Calculated properties

Q: What does PBE give for the (11-20) surface of trigonal ordered Mg₀.₅Cd₀.₅S (P3m1) (4.1-Å-thick slab)?
A: The γ_surf is 0.36 J/m2.